Simulation summary

| Crystal | Symmetry | System | Theory | Remark | Principal ¹¹B hyperfine coupling constant of smallest magnitude [MHz] | Middle ¹¹B hyperfine tensor eigenvalue (ordered by magnitude) [MHz] | Principal ¹¹B hyperfine coupling constant with the largest absolute value [MHz] | Core contribution to A_iso(¹¹B) [MHz] |
|---|---|---|---|---|---|---|---|---|
| boron nitride (BN) | F-43m | Co substituting for B, charge -1, spin 3/2, about Td symmetry, nucleus: B with 4 N at 1.50 to 1.58 Å, 2.59 Å from the atom with the most spin, mean of 12 alike | HSE06 | in a test radical the isotropic part was over 25% off the all-electron value | -0.74 | -1.06 | 2.79 | 0.09 |